Simulation summary

Within HSE06+D3, monoclinic K2EuGeSe5 (P2_1/c) is found to have a lattice parameter a of 11.591 angstrom, a b-axis lattice constant of 9.766 angstrom, a lattice constant c of 8.728 angstrom and a beta of 91.38 deg.